Simulation summary

PBEsol+DMFT gives IrRhZnGa (F-43m, no. 216) a highest long-lived on-site d-electron moment in the paramagnetic (PM) phase of 0.025 μ_B, a largest equal-time local magnetic moment of any d shell of 1.129 μ_B and a mass enhancement factor of 1.050.
PBEsol+DMFT predicts that Hf2TiS6 (P-3m1, no. 164) (+2% isotropic strain within the (0001) plane) has a highest long-lived on-site d-electron moment in the paramagnetic (PM) phase of 0.019 μ_B and a largest equal-time local magnetic moment of any d shell of 1.411 μ_B.
PBEsol+DMFT predicts that MnSnN2 (I-42d, no. 122) (remark: not the ground state) has a highest long-lived on-site d-electron moment in the paramagnetic (PM) phase of 4.725 μ_B and a largest equal-time local magnetic moment of any d shell of 4.755 μ_B.
PBEsol+DMFT predicts that Ni2Ga2Sn (P-3m1, no. 164) has a highest long-lived on-site d-electron moment in the paramagnetic (PM) phase of 0.014 μ_B, a largest equal-time local magnetic moment of any d shell of 0.952 μ_B and a mass enhancement factor of 1.122.
PBEsol+DMFT predicts that Ba2MnZn2P2O2 (I4/mmm, no. 139) (lattice parameters set to Ba2MnZn2As2O2 values) has a highest long-lived on-site d-electron moment in the paramagnetic (PM) phase of 4.702 μ_B and a largest equal-time local magnetic moment of any d shell of 4.731 μ_B.
PBEsol+DMFT gives Nb2W (I4/mmm, no. 139) a highest long-lived on-site d-electron moment in the paramagnetic (PM) phase of 0.000 μ_B, a largest equal-time local magnetic moment of any d shell of 1.723 μ_B and a mass enhancement factor of 1.065.
PBEsol+DMFT gives FeRhCoSi (F-43m, no. 216) (uniaxial strain ∥ [001]: -2%) a highest long-lived on-site d-electron moment in the paramagnetic (PM) phase of 2.678 μ_B and a largest equal-time local magnetic moment of any d shell of 2.843 μ_B.
PBEsol+DMFT predicts that WRu3C4 (R3m, no. 160) has a highest long-lived on-site d-electron moment in the paramagnetic (PM) phase of 0.000 μ_B, a largest equal-time local magnetic moment of any d shell of 1.524 μ_B and a mass enhancement factor of 1.087.
PBEsol+DMFT predicts that Nb4CN3 (Pmm2) has a highest long-lived on-site d-electron moment in the paramagnetic (PM) phase of 0.105 μ_B, a largest equal-time local magnetic moment of any d shell of 1.605 μ_B and a mass enhancement factor of 1.085.
PBEsol+DMFT predicts that LaMn2Ge2N (Cmmm, no. 65) (-1% isotropic strain within the (001) plane) has a highest long-lived on-site d-electron moment in the paramagnetic (PM) phase of 2.260 μ_B and a largest equal-time local magnetic moment of any d shell of 2.771 μ_B.
PBEsol+DMFT predicts that NbIrCuAl (F-43m) has a highest long-lived on-site d-electron moment in the paramagnetic (PM) phase of 0.054 μ_B, a largest equal-time local magnetic moment of any d shell of 1.707 μ_B and a mass enhancement factor of 1.067.
PBEsol+DMFT gives VMo2CrO6 (R3, no. 146) (at p = 8 GPa) a highest long-lived on-site d-electron moment in the paramagnetic (PM) phase of 0.379 μ_B, a largest equal-time local magnetic moment of any d shell of 1.816 μ_B and a mass enhancement factor of 1.411.
PBEsol+DMFT predicts that LaCo2Al (R-3m, no. 166) (lattice parameters set to LaPd2Al values) has a highest long-lived on-site d-electron moment in the paramagnetic (PM) phase of 0.548 μ_B, a largest equal-time local magnetic moment of any d shell of 1.513 μ_B and a mass enhancement factor of 1.788.
PBEsol+DMFT gives V4CN3 (Pmm2, no. 25) (lattice parameters set to Ta4CN3 values) a highest long-lived on-site d-electron moment in the paramagnetic (PM) phase of 0.292 μ_B, a largest equal-time local magnetic moment of any d shell of 1.762 μ_B and a mass enhancement factor of 1.399.
PBEsol+DMFT predicts that TiSiC2 (P3m1, no. 156) (at p = 12 GPa) has a highest long-lived on-site d-electron moment in the paramagnetic (PM) phase of 0.050 μ_B and a largest equal-time local magnetic moment of any d shell of 1.469 μ_B.
PBEsol+DMFT gives MgNbVO2F8 (Cm, no. 8) (uniaxial strain ∥ [100]: +1.2%) a highest long-lived on-site d-electron moment in the paramagnetic (PM) phase of 0.000 μ_B and a largest equal-time local magnetic moment of any d shell of 1.374 μ_B.